Mn2Fe3Pd3Ni2 in P4mm, (110) surface, 5.7 Å film | HSEsol (remark: not the ground state; doubtful) | spin polarization around the Fermi energy 1.77 %
TaW$_2$S$_4$Se$_2$, substitutional vanadium on the Ta site in a sheet, 1/5 substitution | r²SCAN | spin polarization around the Fermi energy -3.83 % | largest atomic spin magnetic moment 0.943 μ_B
Mo$_4$Ni$_3$ in Cmmm, $\mathrm{Mn_{Mo}}$ center (15-fold site), 1/16 substitution | r²SCAN+rVV10 | spin polarization around the Fermi energy -2.01 % | net spin magnetic moment per cell 9.625 μ_B | largest atomic spin magnetic moment 3.765 μ_B
PtPdF5 in C2/c, Ir substituting for Pt, 1 in 4 | PBEsol | spin polarization around the Fermi energy -6.48 % | largest atomic spin magnetic moment 0.432 μ_B
MgSc$_3$S in Pm$\bar{3}$m, $\mathrm{Fe_{Mg}}$ center, 1/8 substitution | BLYP | spin polarization around the Fermi energy -2.87 % | net spin magnetic moment per cell 1.369 μ_B | largest atomic spin magnetic moment 2.077 μ_B
Ce$_2$O$_2$S in P$\bar{3}$m1 | PBEsol (remark: doubtful: the average over energy may be far from the value at the Fermi level itself, and can even change the other way) | spin polarization around the Fermi energy 84.27 %
Hf$_3$TaMn$_4$ in P4/mmm, $\mathrm{Nb_{Ta}}$ center, 1/4 substitution | r²SCAN | spin polarization around the Fermi energy -58.88 %
(11$\bar{2}$0)-oriented CoCu$_3$ surface in P$\bar{6}$m2, 7.5 Å thick film | r²SCAN (remark: doubtful) | spin polarization around the Fermi energy -26.64 %
TiBr2I in Ama2 | rVV10 (remark: doubtful) | spin polarization around the Fermi energy 22.78 %
L12 MnPd3 in Pm-3m, (111) surface, 11.1 Å film | MVS | spin polarization around the Fermi energy -24.49 % | largest atomic spin magnetic moment 4.273 μ_B
TiIrCoAl in F$\bar{4}$3m, $\mathrm{Cu_{Ir}}$ center, 1/8 substitution | PBEsol (remark: doubtful: the average over energy may be far from the value at the Fermi level itself, and can even change the other way) | spin polarization around the Fermi energy 33.66 %
CoCu7 in P21/m, (010) surface, 3.7 Å film | PBEsol (remark: doubtful) | spin polarization around the Fermi energy -51.03 %
IrRuCo$_2$Ni$_4$Al$_8$ in Fmm2 | PBEsol | spin polarization around the Fermi energy -0.19 % | ΔH$_{mix}$ relative to RuCoNi$_2$Al$_4$ (Pmm2) and IrCoNi$_2$Al$_4$ (Pmm2) -2.830 meV atom⁻¹
CoAuIn$_3$ in P3m1, neutral $\mathrm{Co_{In}}$ center (8-fold site), supercell size: 30 atoms | r²SCAN (remark: doubtful) | spin polarization around the Fermi energy 9.62 % | net spin magnetic moment per cell 2.14 μ_B | largest atomic spin magnetic moment 2.120 μ_B
Ba$_3$Fe$_2$SnO$_9$ in P4/mmm, $\mathrm{Zn_{Fe}}$ center, 1/4 substitution | LDA (remark: doubtful) | spin polarization around the Fermi energy 6.82 %
(10$\bar{1}$0)-oriented FeCo$_5$ surface in P$\bar{6}$2m, 3.7 Å thick film | PBEsol (remark: doubtful) | spin polarization around the Fermi energy -66.45 %
EuPdGe3 in I4mm, (100) surface, 8.9 Å film | PBEsol (remark: doubtful) | spin polarization around the Fermi energy 70.97 %
Co3Pd2Ni3 in R3m, (11-20) surface, 3.8 Å film | r²SCAN+rVV10 (remark: doubtful) | spin polarization around the Fermi energy -54.44 %
Ti$_2$Co, slab model of the (001) surface, film thickness ~10 Å, {100}-oriented with respect to the parent cubic axes, V in place of the outermost Ti | PBEsol | spin polarization around the Fermi energy 37.98 %
NiAl in P$\bar{3}$m1, $\mathrm{In_{Al}}$ center (next to 9 Al and 3 Ni), 1/27 substitution | PBEsol (remark: doubtful) | spin polarization around the Fermi energy -24.16 % | largest atomic spin magnetic moment 0.475 μ_B
FePt3 in P63/mmc | r²SCAN (remark: doubtful) | spin polarization around the Fermi energy -19.64 %
TiBiAl$_2$O$_6$ in R3 | r²SCAN+D3(BJ) | spin polarization around the Fermi energy 99.92 % | largest atomic spin magnetic moment 0.789 μ_B
ZrS in P4/nmm, $\mathrm{Fe_{Zr}}$ center, 1/16 substitution | HSE06 | spin polarization around the Fermi energy 0.58 % | largest atomic spin magnetic moment 2.865 μ_B
CaNi$_2$Ga$_2$, slab model of the (100) surface, approximately 8 Å thick, with Eu on the outermost Ca sites | HSE06 | spin polarization around the Fermi energy -4.16 % | largest atomic spin magnetic moment 6.946 μ_B